DFT results

Within r2SCAN meta-GGA, VNi₅ (F4̄3m) is found to have an average volume per atom of 11.0 Å³ per atom.
LaPtPb₂Si (I4mm) was studied in rev-vdW-DF2, where its E_f equals -0.34 eV atom⁻¹.
In₂O₃ (C2/m) (under 4 GPa pressure) was studied in r2SCAN meta-GGA, where its electron effective mass equals 0.17 m0. Measurements on In2O3 (Ia-3) at ambient pressure find an electron mass of 0.3 m_e (crystalline).
PuRuB₄ (Cmmm) (+3% uniaxial strain parallel to [010]) was studied in PBEsol+SOC (remark: not the ground state), where its theoretical energy gap equals 0.00 eV.
CoCr2Se4 (C2/m) (-1.5% biaxial strain in the (001) plane) was studied in MACE-MPA-0 (machine-learned potential), where its E_strained − E_unstrained equals 3.169 meV atom⁻¹ and its mean in-plane stress (negative in compression) equals -1.861 GPa.
Within SevenNet-l3i5 (machine-learned potential), CsMg2Zn2As3 (Pmmm) is found to have a lowest optical phonon frequency at Γ (imaginary shown as negative) of 34.95 cm⁻¹.
Within HLE17, GeSb6S10 (R-3m) (at 0.5 GPa) is found to have a theoretical energy gap of 0.89 eV.
Within MACE-MPA-0+D3(BJ) (machine-learned potential), Cd₂AlIn₃S₈ (R3̄m) is found to have a lowest optical phonon frequency at Γ (imaginary shown as negative) of 47.53 cm⁻¹.
Within vdW-DF-cx, LaCoRhPt3 (Imma) (remark: not the ground state) is found to have an electronic density of states near the Fermi level (within about 0.4 eV) of 1.095 states/eV per atom, a spin polarisation near the Fermi level of -26.44 % and a maximum local spin moment of 1.456 μB.
InGa₆As₇ (R3) was studied in HSE06 hybrid DFT, where its average volume per atom equals 23.7 Å³ per atom.
Within DFT (PBEsol), Fe₆Sc₂N (P4/mmm) is found to have a mass per unit volume of 6.953 g cm⁻³, an average nearest-neighbour interatomic distance of 2.190 Å, a unit-cell edge length a of 3.945 Å, a unit-cell parameter c of 6.736 Å and an average distance from the Sc site to its 12 nearest neighbors of 2.661 Å.
DyAgCu4 (F-43m) (+1% biaxial strain in the (111) plane) was studied in HSE06 hybrid DFT (remark: doubtful: the cells may be in different spin or electronic states, so their differences needn't come from the stated change), where its net spin moment equals 0.92 μ_B/atom. When unstrained DyAgCu4 (AuBe5 type, F-43m) is measured, the saturation moment per atom is 1.47 μB (polycrystal, 4.2 K, extrapolated to infinite field, Faraday magnetization).
Bi2SeO6 (Ccce) was studied in MACE-MPA-0 (machine-learned potential), where its E_f equals -1.20 eV atom⁻¹.
Within DFT-LDA, Ni₅Al₃ (P3m1) (magnetic ordering: ferromagnetic) is found to have a net spin moment of 0.14 μ_B/atom.
CrPt₄Zn (P4/mmm) was studied in DFT (PBEsol) (remark: not the ground state), where its lowest optical phonon frequency at Γ (imaginary shown as negative) equals 63.11 cm⁻¹.
HgCd4S2Te3 (R3m) was studied in DFT (PBEsol), where its E_f equals -0.38 eV atom⁻¹.